VLi3Cl6 in C2
functional: r2SCAN+U
effective DOS Nv (T = 300 K): 1.6e+20 cm^-3
energy separation to the next valence band of the same spin: 0.11 eV
energy separation between the spin-up and spin-down valence-band maxima: 0.92 eV